Crystal  Symmetry  Case  Functional  Shortest Ir–Sb separation, defect charge +1 [Å]  Ir displacement from the ideal lattice site, charge state +1 [Å]
GaAlSb2  P-4m2, no. 115  iridium substitutional on gallium, ordered alloy  r2SCAN+rVV10  2.56  0.03